Computed values

crystal; case; method; remark; result
hafnium-doped P6₃mc GaN with 1.39% substitution on the gallium sublattice (6.1×10²⁰ dopant atoms/cm³); periodic dopants in charge state q = 0, undoped lattice parameters from r2SCAN, w/o SOC; DFT (r2SCAN); the same calculation in HSE06 missed its lab check; "theoretical band-gap change ΔEg for jellium electron doping of the pure host to the same carrier concentration -0.012 eV; blue shift of the absorption edge of the undoped host at the same electron concentration in jellium 1.079 eV; optical mass m_opt with the donors replaced by host atoms and jellium at the same free-electron count 0.370 mₑ; unscreened free-carrier plasma energy of the undoped crystal with as many electrons and a uniform neutralising background 1.51 eV"
SiGe (F-43m) with a substitutional zinc concentration of 1.5×10²¹ cm⁻³ (6.25% of the silicon sublattice); chemically ordered alloy, periodic neutral impurities, r2SCAN lattice of the undoped host, spin-orbit coupling neglected; LAK on r²SCAN geometries; the same calculation in HSE06 missed its lab check; "theoretical bandgap shift of the undoped host with the same number of holes and a uniform compensating background 0.059 eV; optical effective mass of the undoped host with the same number of holes in a jellium background 0.410 mₑ; unscreened plasma energy Ep of the host crystal with the same hole density compensated by jellium instead of dopant ions 3.14 eV"
rhombohedral InGaZnO₄ (R3m) with Ge substituting for 11.1% of the Zn (1.4×10²¹ dopants per cm³); non-SOC calculation, crystal with distinct Ga and Zn layers, ordered array of charge-neutral dopants, local symmetry Cs, undoped lattice constants from r2SCAN; LAK on r²SCAN geometries; the same calculation in HSE06 missed its lab check; "theoretical band-gap change ΔEg for jellium electron doping of the pure host to the same carrier concentration 0.033 eV; blue shift of the absorption edge of the undoped host at the same electron concentration in jellium 1.894 eV; optical mass m_opt with the donors replaced by host atoms and jellium at the same free-electron count 0.623 mₑ; unscreened free-carrier plasma energy of the undoped crystal with as many electrons and a uniform neutralising background 2.46 eV"
GaAs (space group F-43m) doped with 3.4×10²⁰ cm⁻³ Hg occupying 1.56% of the Ga sublattice; periodic dopants in charge state q = 0, undoped lattice parameters from r2SCAN, w/o SOC; DFT (r2SCAN); the same calculation in HSE06 missed its lab check; "theoretical bandgap shift of the undoped host with the same number of holes and a uniform compensating background 0.003 eV; blue shift of the absorption edge of the undoped host at the same hole concentration in jellium 0.287 eV; optical effective mass of the undoped host with the same number of holes in a jellium background 0.397 mₑ; unscreened plasma energy Ep of the host crystal with the same hole density compensated by jellium instead of dopant ions 1.09 eV"
hexagonal 2H-MoTe₂ (P63/mmc) with Te sites 1.56% occupied by As (4.1×10²⁰ dopants/cm³); bulk layered compound, periodic impurities in the neutral charge state, lattice vectors from r2SCAN+rVV10 before doping, SOC off; LAK on r²SCAN+rVV10 geometries; the same calculation in HSE06 missed its lab check; theoretical bandgap shift of the undoped host with the same number of holes and a uniform compensating background 0.000 eV
2H-MoS2 (P63/mmc) with Nb on 3.12% of the Mo sites (5.8×10²⁰ cm⁻³); bulk layered crystal, periodic array of neutral dopants, at the undoped r2SCAN+rVV10 lattice, no spin-orbit coupling; r²SCAN on r²SCAN+rVV10 geometries; the same calculation in HSE06 missed its lab check; "theoretical bandgap shift of the undoped host with the same number of holes and a uniform compensating background 0.007 eV; optical effective mass of the undoped host with the same number of holes in a jellium background 0.848 mₑ; unscreened plasma energy Ep of the host crystal with the same hole density compensated by jellium instead of dopant ions 0.968 eV"